DFT results

a parallel bilayer of BN in Ab Ab stacking (under a vertical pressure of 2 GPa, sites lettered from the bottom, anions in capitals) was studied in HSE06-D3(BJ) on r2SCAN+rVV10 geometries (remark: not checked against measurements; sensitive to the layer spacing, which this method didn't relax), where its energy (enthalpy) relative to Ab Bc stacking equals 39.66 meV per unit cell.